Simulation summary

transition-state theory on rev-vdW-DF2//r²SCAN+rVV10 run on H-terminated Si0.5Ge0.5(001)-(2×1) apart from the reaction site, pseudomorphically strained to Si (−2.0%), reaction SiHCl3(g) → SiHCl2* + Cl* (dissociative adsorption) at the two atoms of one dimer (bare Si and bare Si), 2.36 nm² simulation cell (remark: r2SCAN+rVV10 missed its lab check on barriers; one random arrangement of the alloy) finished: lg(r/s⁻¹) per free surface site, gas → TS, 1 Torr, 400 °C = 1.4, lg(r/s⁻¹) per free surface site, gas → TS, 1 Torr, 600 °C = 1.4, lg(r/s⁻¹) per free surface site, gas → TS, 1 Torr, 800 °C = 1.5, lg(r/s⁻¹) per free surface site, gas → TS, 1 Torr, 1000 °C = 1.5, common logarithm of the rate constant in s⁻¹ for the adsorbed reactant to cross the barrier at 400 °C = 9.7, common logarithm of the rate constant in s⁻¹ for the adsorbed reactant to cross the barrier at 600 °C = 10.2
transition-state theory on rev-vdW-DF2//r²SCAN+rVV10 run on Si(100)-(2×1) slab fully F-capped at the dimers, one F per dimer atom, etch step F2(g) → F (on a further Si and a further Si) + F (on its neighbour Si), with the surface's Si-Si parted (the first reaction of F2 near the Ge-Si dimer bond of (*Si)2(*SiF)GeF; Ge in place of the reacting Si atom), in-plane supercell area: 1.18 nm2 (remark: r2SCAN+rVV10 missed its lab check on barriers; another bond may react more easily) finished: log10 of the pseudo-first-order rate constant in s⁻¹ per free site, from the gas at 1 Torr and 25 °C = 4.3, log10 of the pseudo-first-order rate constant in s⁻¹ per free site, from the gas at 1 Torr and 250 °C = 3.6, log10 of the pseudo-first-order rate constant in s⁻¹ per free site, from the gas at 1 Torr and 600 °C = 3.5
transition-state theory on HSE06-D3(BJ)//r²SCAN+rVV10 run on amorphous SiO2 with a free OH density of 1.4 nm⁻², etch step (*O)3Si(OH) + HF(g) → (*O)2SiF(OH) + *OH (HF breaking the Si-O back bond, with a neighbouring group of the surface as the proton's relay), Si center with Si-O distances of 1.62, 1.64, 1.64 and 1.66 Å before reaction, 1.64 Å bond cleaved, 1.45 nm² simulation cell (remark: r2SCAN+rVV10 missed its lab check on barriers; one patch of a glass that a learned potential made; one site of one small amorphous model; other bonds change too; the surface is metastable, as it has a lower form) finished: common logarithm of the rate in s⁻¹ per empty site for crossing the barrier from the gas at 1 Torr and 25 °C = -15.7, common logarithm of the rate in s⁻¹ per empty site for crossing the barrier from the gas at 1 Torr and 250 °C = -8.0, common logarithm of the rate in s⁻¹ per empty site for crossing the barrier from the gas at 1 Torr and 600 °C = -3.9, log10 of the rate constant in s⁻¹ for passage from the adsorbed state through the TS at 25 °C = -12.5, log10 of the rate constant in s⁻¹ for passage from the adsorbed state through the TS at 250 °C = -2.1, log10 of the rate constant in s⁻¹ for passage from the adsorbed state through the TS at 600 °C = 3.3
transition-state theory on HSE06-D3(BJ)//r²SCAN+rVV10 run on β-Si3N4(0001) bearing 6.0 NH2 groups and 6.0 NH groups per nm², reaction N-ZrCl3* + NH3 → N-ZrCl2(NH2)* + HCl (co-reactant's ligand exchange; following N-H* + ZrCl4 → N-ZrCl3* + HCl; the grafted Zr is bonded to one N and three NH2 of the surface), 1.50 nm² simulation cell (remark: r2SCAN+rVV10 missed its lab check on barriers; the products lie above the transition state; the saddle may be that of another motion) finished: lg(r/s⁻¹) per free surface site, gas → TS, 1 Torr, 100 °C = -8.2, lg(r/s⁻¹) per free surface site, gas → TS, 1 Torr, 200 °C = -5.7, lg(r/s⁻¹) per free surface site, gas → TS, 1 Torr, 300 °C = -4.0, lg(r/s⁻¹) per free surface site, gas → TS, 1 Torr, 400 °C = -2.8, common logarithm of the rate constant in s⁻¹ for the adsorbed reactant to cross the barrier at 100 °C = -4.7, common logarithm of the rate constant in s⁻¹ for the adsorbed reactant to cross the barrier at 200 °C = -1.0